DFT results

r2SCAN+rVV10 gives Hf2S3Se in Pm a formation enthalpy of -1.80 eV per atom.
hybrid DFT (HSE06) predicts that Al6PAs4Sb in P3m1, trigonal (at the lattice parameters of Ga6PAs4Sb) has a calculated bandgap energy of 1.20 eV.
Hartree-Fock predicts that AgNaCdSiS4 in I-4 has a C33 of 62.77 GPa, a C44 of 15.95 GPa, a ν_H of 0.325, a longitudinal sound velocity v_l (polycrystalline) of 4.473 km/s, a v_t (polycrystal) of 2.277 km/s and an elastic Debye temperature θ_D of 258.1 K.
mBEEF gives ZnSiN2 in I-42d, tetragonal (+3% (110) biaxial strain) a mean atomic volume of 10.7 Å3/atom.
WC predicts that KSnS3 in P-1 (-4.5% biaxial strain in the (001) plane) has a mean atomic volume of 26.1 Å3/atom.
DFT (PBEsol) predicts that Ni2LiP2 in I4/mmm, tetragonal (+1.5% (001) biaxial strain) has a density of states within about 0.2 eV of the Fermi energy of 0.487 states/eV per atom, a strain energy of 3.400 meV/atom and an average of the two in-plane principal stresses (tension taken as positive) of 2.912 GPa.
hybrid DFT (HSE06) gives L12 Rh3Zr in Pm-3m, cubic (+3.6% equibiaxial strain in (111), other strain components zero) a density of states within about 0.2 eV of the Fermi energy of 0.602 states/eV per atom, a Fermi-surface average of v_F of 5.856 10⁵ m/s, a strain energy of 61.81 meV/atom and an average of the two in-plane principal stresses (tension taken as positive) of 16.69 GPa.
MACE-MPA-0 (machine-learned potential) predicts that Nb2CSb in P63/mmc, hexagonal (at the lattice parameters of Hf2CSb) (remark: without LO-TO splitting) has a highest Γ-point phonon frequency of 415 cm-1.
DD-RSH-CAM+SOC predicts that BaPbTi2O6 in P4mm has a calculated bandgap energy of 4.04 eV.
MACE-MPA-0 (machine-learned potential) predicts that In2BAl2N5 in R3m, rhombohedral has a C11 of -285.6 GPa, a C12 of 633.7 GPa, a C13 of 85.80 GPa, a C33 of 361.9 GPa and a C44 of 33.24 GPa.
r2SCAN+D3(BJ) predicts that AlBa2O3Cl in P4/nmm, tetragonal has an electron effective mass m* of 0.56 mₑ.
MS1 predicts that Al4PAs2Sb in Pmm2, orthorhombic has a directionally averaged hole effective mass (harmonic mean) of 0.367 mₑ.
hybrid DFT (HSE06) predicts that Zn4SSe2Te in Pmm2, orthorhombic (remark: without LO-TO splitting) has a highest Γ-point phonon frequency of 288 cm-1.
DFT (PBEsol) gives Ta2TiSi3C6 in P3m1 a density of states within about 0.4 eV of the Fermi energy of 0.310 states/eV per atom, a polycrystalline shear modulus in the Voigt-Reuss-Hill approximation of 83.28 GPa, a Young's modulus E in the Hill approximation of 220.0 GPa, a C11 of 371.8 GPa, a C12 of 122.0 GPa and a C13 of 123.5 GPa.
DFT (PBEsol) gives K2CsBr3 in I4/mmm, tetragonal a K_0 of 14 GPa.
DFT (r2SCAN) predicts that Cu2In4SbPTe4 in C222 has a frequency of the lowest Γ-point optical mode (negative values denote imaginary frequencies) of 43.50 cm-1.